Crystal, Symmetry, Method, Remark, Energy difference ΔE with respect to the P-3m1 phase [meV/atom]
SiSn, F-43m, DFT-PBE, doubtful: it includes the strain energy of another functional's geometry, -101.2
HgZnSe2, C2/m, r2SCAN+rVV10, doubtful: it includes the strain energy of another functional's geometry, 55.29